{"formula": "monoclinic ZrO2", "sg": "P21/c", "case": "interstitial Li, with the pure elements as reservoirs", "xc": "r2SCAN with HSE06 band edges", "remark": "a lower state may be missing; not checked against measurements", "energy of defect formation with the Fermi level at the gap centre [eV]": -1.26, "equilibrium charge state for a mid-gap Fermi level [e]": 1}
{"formula": "InGaZnO4 with an amorphous structure", "case": "O atom (of a hydroxyl; neighbours In at 2.13 Å (which has 5 O), In at 2.19 Å (6 O); H at 0.979 Å; 0.98 Å from the defect) at interstitial H (charge +1; as a hydroxyl; nearest metals Zn at 2.3 Å, In at 2.5 Å, In at 2.6 Å, Ga at 2.8 Å and Zn at 3.0 Å)", "xc": "r2SCAN ΔSCF", "remark": "a learned potential made the glass; without the cell's charged background, about 0.2 eV higher per unit of positive charge", "E_B(O 1s) − ⟨E_B(O 1s, defect-free film)⟩ [eV]": 0.96}
{"formula": "diamond cubic silicon", "case": "(Sn(Si)–N(i)) defect complex, defect charge 0, Cs point symmetry", "xc": "r2SCAN", "mean N–Si distance over 3 neighbors of the defect N atom in a 64-site cell with one k-point [Å]": 1.743, "total magnetic moment (spin contribution) [μB]": 1}
{"formula": "pseudomorphic Cu on clean Ta-terminated θ-TaN(0001)", "case": "coverage of 1 monolayer", "xc": "r2SCAN+rVV10", "remark": "the slab's magnetism may be an artefact", "surface work function [eV]": 4.30, "closest film–substrate contact to Ta, first film layer [Å]": 2.65, "mean Bader charge per first-layer atom [e]": -0.35, "absolute Hirshfeld spin moment per atom of the top layer [μB]": 0.03, "ε_d − E_F (top layer) [eV]": -2.81}
{"formula": "amorphous HfO2 with 6.7 OH/nm²", "case": "reaction MoO2Cl2 → MoO2Cl* + Cl* at a full inhibitor layer of aniline (bound by aniline + OH* → C6H6N* + H2O; 4.2 per nm²), 1.19 nm² periodic slab model", "xc": "r2SCAN+rVV10", "remark": "not checked against measurements; an unconfirmed saddle; one patch of a glass that a learned potential made", "saddle-point energy relative to the isolated reactants [eV]": 0.77, "ΔE‡ (from the adsorbed state) [eV]": 1.28, "ΔE_TS = E_TS(with inhibitor) − E_TS(without inhibitor), best site on each surface [eV]": 2.51}
{"formula": "gaseous MnBr(CO)", "case": "name: bromo(carbonyl)manganese", "xc": "PBE0-D3(BJ)//ωB97X-D3(BJ)", "remark": "not checked against measurements", "IE_v [eV]": 7.69, "adiabatic ionization energy [eV]": 7.23, "vertical EA [eV]": 1.00}
{"formula": "rearranged form of α-cristobalite SiO2(101) with NH2, after replacing 1.2 NH2 per nm² by Cl", "case": "reaction NH2(surface) + HCl(g) → Cl(surface) + NH3(g), in-plane supercell area: 1.63 nm2", "xc": "rev-vdW-DF2//r2SCAN+rVV10", "remark": "not checked against measurements; the surface is metastable, as it has a lower form", "coverage-averaged reaction energy, 0 → this coverage [eV]": -0.28, "mean reaction energy between 0.6 nm⁻² and this coverage [eV]": -0.34}
{"formula": "nitrogen substituting for oxygen in amorphous indium zinc oxide with In:Zn = 1:3", "case": "average over sites, Fermi energy at the conduction band bottom, with respect to ½N2 and ½O2", "xc": "HSE06", "remark": "a learned potential made the glass; not checked against measurements, and a related check on crystals missed; a single hole may be bound too weakly", "defect formation energy, q = 0 [eV]": 4.70}
{"formula": "bare Ru(0001)", "case": "trichloro(cyclopentadienyl)hafnium adsorbed on a full inhibitor layer of acetic acid (bound by AcOH → C2H3O2* + ½ H2; 7.6 per nm²), 1.57 nm² cell, gas at 10 Pa", "xc": "transition-state theory on optB88-vdW//r2SCAN+rVV10", "remark": "not checked against measurements; with estimated vibrations", "log10(equilibrium coverage) of the molecularly adsorbed species at 250 °C, as a fraction of sites and with reactions neglected": -9.4}
{"formula": "titanium nitride", "sg": "Fm-3m, #225", "case": "migration of the tantalum interstitial", "xc": "optB86b-vdW on r2SCAN geometries", "remark": "not checked against measurements; a lower path may be missing", "activation energy for migration in three dimensions [eV]": 2.53, "highest saddle-point energy along the Ta diffusion path relative to bulk Ta [eV]": 12.45}
{"formula": "platinum silicide", "sg": "Pnma, #62", "case": "Pt(i)", "xc": "r2SCAN + defect scattering theory", "remark": "not checked against measurements; the crystal distorts easily, so it may depend on the cell; may depend on the cell's size; may not be converged with the cell's size", "average residual resistivity per at.% over crystal directions, dilute limit [μΩ cm per at.%]": 25.3}
{"formula": "metal-insulator-metal stack of amorphous HfO2 and amorphous SiO2 with TiN(001) electrodes (oxygen excess of 1.7 nm⁻²)", "case": "O atom (bonded to 2 Si at 1.62 Å with an angle of 128°; 4.3 Å into the amorphous SiO2 from the electrode's outer plane) in a stack", "xc": "r2SCAN", "remark": "one small model of the interface", "ground-state Bader charge of O [e]": -1.68, "change in the atom's electron count on creating its core hole, for bands within about 1 eV of the Fermi level": 0.00}
{"formula": "Si_Ta substitutional defect in amorphous Ta2N", "case": "sample mean, one value per site", "xc": "RPBE on r2SCAN geometries", "remark": "not checked against measurements; a learned potential made the glass; some hops don't start from their lowest state; only 2 sites gave a value; sites were chosen for an easy hop of the host's atom", "binding energy of the solute–V_Ta pair at neighbouring sites (positive = bound) [eV]": 0.25, "vacancy-hop activation energy relative to Ta self-diffusion (migration barrier difference minus binding energy) [eV]": -0.94}
{"formula": "NiSi(010) (clean surface, Pnma indexing, b = shortest axis)", "case": "surface Ni atom (bonded to 4 Si, and to S of the adsorbate; level with the adsorbate-free surface's top heavy atom) beside adsorbed atomic S, at a coverage of 0.89/nm²", "xc": "PBEsol ΔSCF on r2SCAN+rVV10 geometries", "remark": "its lab check passed, but had no case like this; the thin slab distorts; the surface is metastable, as it has a lower form; its calibration, in a metal, may not carry over; a bond of the surface opens", "Ni 2p3/2 binding energy (referenced to the Fermi level, calibrated to one measured line) [eV]": 852.97}
{"formula": "4H-SiC", "sg": "P63mc", "case": "interstitial N next to interstitial N, 4H polytype, charge +1, spin 1/2, about C1 symmetry", "xc": "HSE06", "remark": "this charge is never the stable one", "spin population summed over all C atoms [electrons]": 0.41, "spin population summed over all N atoms [electrons]": 0.38, "spin population summed over all Si atoms [electrons]": 0.21}
{"formula": "gaseous CHF2CN", "case": "name: difluoroacetonitrile", "xc": "binary-encounter-Bethe (BEB) theory on Hartree-Fock orbitals with an ωB97M-V threshold", "remark": "not checked against measurements", "electron energy at the peak of the ionisation cross section [eV]": 104}
{"formula": "MoO2Cl2(a) → MoOCl2(a) + O(a) on the Mo(110) surface with a preadsorbed hydrogen density of 5.3 atoms/nm²", "case": "periodic surface cell of 1.12 square nanometres", "xc": "harmonic transition-state theory on RPBE//rev-vdW-DF2", "remark": "may be too fast, as any rise to the separated fragments isn't counted", "log₁₀ of the reaction probability per gas-surface collision at 300 °C, without blocking by the layer": 0.0}
{"formula": "amorphous Al2O3 with 7.2 OH groups/nm²", "case": "C atom (bonded to 3 H and C; 0.6 Å above the adsorbate-free surface's top heavy atom) of intact adsorbed acetylacetone (enol), at a coverage of 0.90/nm²", "xc": "r2SCAN on r2SCAN+rVV10 geometries", "remark": "one small patch, and a learned potential made the glass; the surface is metastable, as it has a lower form", "ground-state Bader charge of C [e]": -0.01, "net Bader charge of the core-ionized carbon atom, core-hole charge included [e]": -1.16, "adsorbate's uptake of Bader electrons in response to core ionisation (overstates the charge transfer)": 0.10}
{"formula": "SiCl3N(CH3)2 adsorbed on Mo/Si-terminated tetragonal MoSi2(110)", "xc": "rev-vdW-DF2", "remark": "this method missed its lab check", "surface binding energy of the adsorbate, E_b (negative if bound) [eV]": -1.71, "formation energy with gas-phase CH4, NH3, SiH4, HCl and H2 molecules as reference [eV]": -2.80}
{"formula": "tetragonal (P42/nmc) ZrO2 with Sn on 25% of the cation sites", "case": "stress-free, one quasi-random Zr24Sn8O64 cell", "xc": "r2SCAN+rVV10", "remark": "the tetragonal cell is distorted, and is tetragonal only on average", "mean Bader net atomic charge on tin [e]": 2.59, "mean Bader net atomic charge on zirconium [e]": 2.70, "mean Bader net atomic charge on oxygen [e]": -1.34}
{"formula": "bare tungsten(110)", "case": "tris(tert-butoxy)(hydroxy)silane adsorbed, 1.13 nm² periodic slab model", "xc": "transition-state theory on optB88-vdW//r2SCAN+rVV10", "remark": "not checked against measurements; crowded by its periodic images; the adsorbed molecule has a nearly broken bond", "Arrhenius activation energy E_a,des for desorption of the intact molecule, T = 250 °C [eV]": 1.65, "log10 of the first-order rate constant for molecular desorption in s⁻¹ at 150 °C": 1.3, "log10 of the first-order rate constant for molecular desorption in s⁻¹ at 250 °C": 5.1, "log10 of the first-order rate constant for molecular desorption in s⁻¹ at 350 °C": 7.6, "log10 of the first-order rate constant for molecular desorption in s⁻¹ at 450 °C": 9.4}
{"formula": "clean Si0.75Ge0.25(001)-2×1", "case": "band of the umbrella of GeH3 bonded to Si (one mode per cell) at the reacting site after the step GeH4(g) → GeH3* + H* (at the two atoms of one dimer (bare Si and bare Si)), 2.4 nm² cell", "xc": "rev-vdW-DF2", "remark": "the product may have lower forms", "harm. freq. [1/cm]": 745}
{"formula": "Ge-Ge bond oxidation by HO2⁻ in water (Ge cluster model GeH(GeH3)F-GeH3)", "case": "reactants plus 3 explicit H2O, etchant conc. 1 M, multistep oxidative route", "xc": "ωB97M-V/SMD//B3LYP-D4", "remark": "this method missed its lab check", "E_elec(RC) rel. to isolated reactants [kJ mol⁻¹]": -29.4, "ΔE_elec of the intermediate (adduct) vs. separated reactants [kJ mol⁻¹]": -76.2, "electronic energy of the second transition state relative to the separated reactants (Ge-O forms, Ge-Ge breaks and O-O breaks) [kJ/mol]": 15.3, "E_elec(PC) rel. to isolated reactants [kJ mol⁻¹]": -443.8}
{"formula": "the reaction TiCpCl3* + AlI2* → TiCpCl2* + AlClI2* on Al-terminated Al3Ti(110)", "xc": "harmonic transition-state theory on RPBE//rev-vdW-DF2", "remark": "the program warned about an electronic state; the path may rise further; only an estimate, as no saddle converged", "common logarithm of the rate constant of the forward reaction in s⁻¹ per site, at 200 °C and unit coverages": 7.8, "common logarithm of the rate constant of the forward reaction in s⁻¹ per site, at 300 °C and unit coverages": 8.5, "common logarithm of the rate constant of the forward reaction in s⁻¹ per site, at 400 °C and unit coverages": 9.1, "300 °C reverse rate constant per site at unit coverages, log10(k/s⁻¹)": 5.7}